r2SCAN + spin-orbit coupling gives CdSbP (C2) a r2SCAN gap with the coupling of 0.47 eV.
r2SCAN+U predicts that CaMgMnF6 (P-31c) has a volume of 12.8 Å³ per atom.
hybrid DFT (HSE06) gives AlCeTlS4 (P21/m) a calculated least direct gap of 1.37 eV, a calculated band gap with spin-orbit coupling of 1.26 eV and a calculated least direct gap with spin-orbit coupling of 1.26 eV.
DFT (r2SCAN) gives CdRuY4 (F-43m) an elastic constant (C11) of 96.7 GPa, an elastic constant (C12) of 43.0 GPa and an elastic constant (C44) of 25.2 GPa.
hybrid DFT (HSE06) predicts that C7H8BNO2 (P212121) has a calculated least direct gap of 4.71 eV and a calculated band gap with spin-orbit coupling of 4.67 eV.
hybrid DFT (HSE06) predicts that ZrCd2Na3O6 (C2/m) has a calculated band gap of 0.19 eV.
hybrid DFT (HSE06) gives Ca3CoN3 (Cmcm) a calculated least direct gap of 1.29 eV.
DFT (r2SCAN) predicts that Er3Ni6Si2 (Im-3m) has a states at the Fermi level of 0.25 per eV per atom.